Calculated properties

compound; theory; remark; 0 K thermochemical threshold energy [eV]
the gas-phase dissociative electron attachment e⁻ + SiMe2(SMe) → SiMe(SMe)⁻ + CH3; ωB97M-V//ωB97X-D3(BJ); not checked against measurements; 1.68